Ti12In2SnSi (space group P-6m2) by LDA (VWN) → density of states within about 0.4 eV of the Fermi level 1.148 states/eV per atom
Sr2TiNbO6 (space group P4/mmm) by LAK → density of states within about 0.2 eV of the Fermi level 0.214 states/eV per atom
Mo2SSe3 (space group P-3m1), biaxial ε∥ = -0.75%, (0001) plane by r2SCAN+rVV10 → electron effective mass 0.60 m_e
SbFeAl2O6 (space group R3) by PBE+U → magnetic moment 0.00 μB/atom
NbMoN2 (space group P-3m1), +2% biaxial strain in (0001), no Poisson relaxation by DFT-PBE → density of states within about 0.2 eV of the Fermi level 0.422 states/eV per atom, mean Fermi velocity 5.586 10⁵ m/s
Cd4S2SeTe (space group R3m), biaxial ε∥ = +2%, (0001) plane by DFT-PBEsol → energy relative to the unstrained cell 5.419 meV/atom, mean in-plane stress, positive in tension 1.677 GPa
SbFeO3 (space group R3m) by DFT-r2SCAN → hole mass (harmonic mean over directions) 1.416 m_e, largest spin moment on one atom 3.974 μB
CoNiAl (space group F-43m) by DFT-PBEsol → volume 13.3 Å³/atom
LiBe2Ge2 (space group P4/nmm) by DFT-PBE → volume 14.6 Å³/atom
CdCuGe2O6 (space group R3) by DFT-PBE → density of states within about 0.2 eV of the Fermi level 0.355 states/eV per atom, spin polarisation near the Fermi level -99.86 %, largest spin moment on one atom 0.601 μB
SrB2SnO6 (space group R-3), lattice parameters set to CaB2SnO6 values by DFT-PBE → mean distance to the nearest neighbour 1.551 Å, mean distance from the Sr site to its 6 nearest neighbours 2.462 Å
Al3GaN4 (space group Pm-3m) by DFT-PBEsol → lowest optical phonon at the zone centre (negative if imaginary) 226.6 cm⁻¹
CdInAlO4 (space group Imma) by optB86b-vdW (remark: doubtful) → hole mass (harmonic mean over directions) 1.414 m_e
MnFeNi2P2 (space group Pmn2_1), +1% uniaxial strain parallel to [100] by DFT-PBE → density of states within about 0.4 eV of the Fermi level 0.701 states/eV per atom, spin polarisation near the Fermi level -47.51 %, largest spin moment on one atom 2.115 μB, energy relative to the unstrained cell 0.639 meV/atom, uniaxial stress, positive in tension 1.768 GPa
Mo2CoPtSi2 (space group R-3m) by DFT (LDA) → density of states within about 0.2 eV of the Fermi level 0.822 states/eV per atom
SrNbO2Se (space group P4/mmm) by DFT (LDA) → volume 16.7 Å³/atom
NbSiC2 (space group P6_3mc) by DFT-PBEsol → density 4.957 g/cm³, mean distance to the nearest neighbour 1.954 Å, lattice constant a 3.185 Å, lattice constant c 11.06 Å, mean distance from the Nb site to its 4 nearest neighbours 2.072 Å
Fe3Co2 (space group I4/mmm) by EAM (force field) → shear modulus (Hill average) 71.05 GPa, Young's modulus (Hill average) 188.8 GPa, elastic constant C11 221.9 GPa, elastic constant C12 164.2 GPa, elastic constant C13 164.4 GPa, elastic constant C33 224.2 GPa
Sc3AlN4 (space group R-3m) by DFT-PBE → calculated band gap 0.25 eV
Sr2MnGe2O8 (space group P4bm) by PBE+U → largest spin moment on one atom 2.890 μB
α-quartz SiO2 (space group P3_221) by vdW-DF → formation energy -2.72 eV/atom [experiment: formation enthalpy -910.94 kJ/mol (alpha, 298 K)]
InAlPSb (space group Pmm2), -0.75% biaxial strain in the (010) plane by DFT-r2SCAN → longest distance from In to its first shell of neighbours 2.759 Å, strain normal to the (010) plane 0.497 %
SnAl2GeO6 (space group R3), biaxial ε∥ = -1.2%, (0001) plane by DFT-PBEsol → lattice constant a 5.042 Å, lattice constant c 13.73 Å, density 5.627 g/cm³, mean distance to the nearest neighbour 1.929 Å, shortest distance from Sn to its first shell of neighbours 2.293 Å, longest distance from Sn to its first shell of neighbours 2.293 Å
VW (space group Cmmm) by DFT-r2SCAN (remark: without LO-TO splitting) → highest zone-center phonon 276 cm-1